Within DFT (r2SCAN), Zr6NiSb2 in P-62m is found to have a mean net atomic charge of Zr from Bader analysis of 0.98 e, a mean net atomic charge of Ni from Bader analysis of -2.17 e and a mean net atomic charge of Sb from Bader analysis of -1.85 e. Within r²SCAN+rVV10, Mn1 Se1 Te4 Zn4 in I-4 is found to have an E_f of -0.57 eV/atom.